compound & space group & system & theory & theoretical E$_g$ [eV] \\
\hline
tetragonal Rh$_2$YAs$_2$(100) & P4/nmm & film 8.3 angstroms in thickness & HSE06 & 0.00 \\